Task: estimate the r²SCAN result for BeCO₃ (I-4).
Answer: high-frequency dielectric constant 2.21, min ω_opt(Γ) 66 cm-1 and highest zone-centre phonon wavenumber with the longitudinal-optical (LO) correction 1771 cm-1